Calculated properties

We ran r²SCAN on Pt9GaSn2 [P4/mmm, #123] and found that its states at the Fermi level per eV per atom of its element (Pt 5d) is 0.53, its states at the Fermi level per eV per atom of its element (Ga 4s) is 0.001, its states at the Fermi level per eV per atom of its element (Ga 4p) is 0.018, its states at the Fermi level per eV per atom of its element (Sn 5s) is 0.00 and its states at the Fermi level per eV per atom of its element (Sn 5p) is 0.025.
When V2RuIr [Cmcm, #63] is calculated with r²SCAN, the energy of formation is -0.47 eV per atom.
We ran r²SCAN+rVV10 on C10H15NO3 [P2_1, #4] and found that its energy of formation is -0.30 eV per atom.
We ran r²SCAN+SOC on Na2U2SiO8F2 [I4_1/amd, #141] and found that its valence spin splitting is 0.00 meV, its valence spin splitting coefficient α is 0.00 eV Å, its conduction spin splitting is 0.00 meV and its conduction spin splitting coefficient α is 0.00 eV Å.
We ran r²SCAN+rVV10 on Sr3SbP [P2_1/c, #14] and found that its bulk modulus is 35 GPa.
When CsSnI2Br perovskite [P4/mmm, #123] is calculated with r²SCAN+rVV10, the mean electron mass is 0.17 electron masses.
We ran r²SCAN on Pt4CuZn3 [I4/mmm, #139] and found that its states at Fermi level with spin-orbit coupling is 0.27 per eV per atom and its cohesive energy with spin-orbit coupling is 4.11 eV/atom.
We ran r²SCAN on CoRuIr2 [P4/mmm] (remark: metallic, and in good metals electrons carry most of the heat) and found that its bulk over shear modulus is 1.61, its longitudinal sound speed is 5.77 km/s, its transverse sound speed is 3.36 km/s, its mean sound speed is 3.73 km/s, its Debye temperature is 469 K and its minimum lattice thermal conductivity is 1.2 W/(m K).
When La5Fe2Bi [Fmmm, #69] is calculated with r²SCAN (remark: metallic, and in good metals electrons carry most of the heat), the bulk over shear modulus is 2.04, the longitudinal sound speed is 3.08 km/s, the transverse sound speed is 1.67 km/s, the mean sound speed is 1.87 km/s, the Debye temperature is 178 K and the minimum lattice thermal conductivity is 0.37 W/(m K).
We ran HSE06 on Ni6OF11 [P1, #1] and found that its calculated band gap is 2.98 eV.
We ran r²SCAN+rVV10 on BaCaPdAl [R3m, #160] and found that its unscreened plasma energy of free electrons is 3.50 eV, its least unscreened plasma energy over polarisations is 2.25 eV, its lowest plasmon is 8.20 eV, its plasmonic quality −ε1/ε2 at 633 nm is 1.4, its sunlight absorbed by an opaque piece is 35 % and its daylight through a 10 nm film is 54 %.
When TaCoRh [P6_3/mmc, #194] is calculated with r²SCAN, the mean Bader charge (Ta) is 1.39 e, the mean Bader charge (Co) is -0.54 e and the mean Bader charge (Rh) is -0.85 e.
We ran r²SCAN on Ca3Rh2Zn9 [Immm, #71] and found that its electrons per atom (filled shells, Rh 4d) is 8.9, its band centre from the Fermi level (filled shells, Rh 4d) is -2.17 eV, its electrons per atom (filled shells, Zn 3d) is 10 and its band centre from the Fermi level (filled shells, Zn 3d) is -7.41 eV.
When IrTeSe2 [P1] is calculated with HSE06, the calculated least direct gap is 1.33 eV, the calculated band gap with spin-orbit coupling is 0.34 eV and the calculated least direct gap with spin-orbit coupling is 1.24 eV.
We ran HSE06 on antarcticite (CaCl2·6H2O) and found that its calculated band gap is 6.45 eV.
When Sr2Cu4GeAs3 [P-4m2, #115] is calculated with r²SCAN, the plasma frequency is 2.91 eV, the rms Fermi velocity is 4.20 ×10⁵ m/s, the resistivity times mean free path is 26.6 ×10⁻¹⁶ Ω m², the lowest plasma frequency is 2.20 eV, the highest plasma frequency is 3.21 eV and the resistivity times mean free path along best axis is 22.3 ×10⁻¹⁶ Ω m².
We ran r²SCAN on Y3IrGa3 [C2/m, #12] and found that its shear modulus is 47.2 GPa, its Young's modulus is 120 GPa, its Poisson ratio is 0.27, its density is 7.23 g/cm³, its hydrostatic bulk modulus is 86.1 GPa and its universal anisotropy index is 0.33.
When NaAmPO4 [P3m1] is calculated with r²SCAN, the hole mass (in the ab plane) is 33 m_e.
We ran r²SCAN+rVV10 on C11H9N5OS [P-1, #2] and found that its energy of formation is 0.01 eV per atom.
When Ca5Ga2 [Ibam, #72] is calculated with r²SCAN, the interband ε2 (0.5 eV) is 28, the interband ε2 (0.75 eV) is 32, the interband ε2 (1 eV) is 31, the interband ε2 (1.25 eV) is 28, the interband ε2 (1.5 eV) is 30 and the interband ε2 (2 eV) is 17.
We ran r²SCAN on KCu4(PO4)3 [P-1, #2] and found that its hole mass (at 21° from the normal to the ab plane) is 16 m_e, its hole mass (at 22° from a) is 25 m_e and its hole mass (at 15° from [1−11]) is 37 m_e.
When Pt12Sn3Bi [P4/mmm, #123] is calculated with r²SCAN, the nearest neighbours (Pt–Pt) is 2.82 Å, the nearest neighbours (Pt–Sn) is 2.83 Å and the nearest neighbours (Pt–Bi) is 2.87 Å.
We ran r²SCAN on ScZr2N3 [P-3m1, #164] and found that its colour CIELAB (L*) is 91, its colour CIELAB (a*) is -14, its colour CIELAB (b*) is 68 and its colour CIELAB (C*) is 69.
When Sc3Ni2Zn4 [C2/m] is calculated with r²SCAN, the interband ε2 (0.5 eV) is 92, the interband ε2 (0.75 eV) is 59, the interband ε2 (1 eV) is 41, the interband ε2 (1.25 eV) is 32, the interband ε2 (1.5 eV) is 24 and the interband ε2 (2 eV) is 16.
When LaMg4Ir [Pmma] is calculated with r²SCAN, the reflectance (450 nm) is 51 %, the reflectance (550 nm) is 54 %, the reflectance (633 nm) is 64 % and the reflectance (650 nm) is 65 %.
When NiPt [Pmma, #51] is calculated with HSE06, the calculated band gap is 0.00 eV. As measured, Pt0.5Ni0.5 (alloy, disordered fcc, Fm-3m) has a band gap of 0 eV (a metal, no gap).
We ran r²SCAN on DyRu4B4 [I41/acd] and found that its energy of formation is -0.54 eV per atom.
We ran r²SCAN on Ti3AgC [Cmcm, #63] and found that its states at the Fermi level is 0.78 per eV per atom.
When C14H10Cl2N4 [C2/c, #15] is calculated with r²SCAN+rVV10, the volume is 10.6 Å³ per atom.
When C16H12N8S2 [P-1, #2] is calculated with r²SCAN+rVV10, the distance to the next valence band is 0.53 eV.
We ran r²SCAN+rVV10 on C12H12F6N2O4Si [P21/c] and found that its energy of formation is -0.92 eV per atom.
When Rb2Na2PuSe4 [C2/m, #12] is calculated with r²SCAN+rVV10, the electron density of states mass is 9.3 m_e, the effective density of conduction states at 300 K is 7.1e+20 per cm³, the distance to the next conduction band of its spin is 0.05 eV, the hole mass is 5.4 m_e, the hole density of states mass is 7.1 m_e and the effective density of valence states at 300 K is 4.7e+20 per cm³.